Crystal & Space group & Functional & Result \\
\hline
Sc$_{2}$CoGa$_{2}$ & C2/m, monoclinic & DFT-r2SCAN & elastic constant (C46) 10.1 GPa \\
LaIr$_{2}$SnSb & P4/nmm, tetragonal & DFT-r2SCAN & formation energy -0.71 eV per atom \\
Ti2CoIr2CuAl2 & P-4m2 & DFT-r2SCAN & quadrupole coupling size (Co) 0.914 MHz; highest NQR line (Co) 0.196 MHz; field gradient Vzz (Cu) -0.32 ×10²¹ V/m²; field gradient's asymmetry (Cu) 0.00; quadrupole coupling size (Cu) 1.71 MHz; highest NQR line (Cu) 0.857 MHz \\
GdCo$_{9}$Si$_{4}$ & I4/mcm, tetragonal & DFT-r2SCAN & bulk modulus 199 GPa \\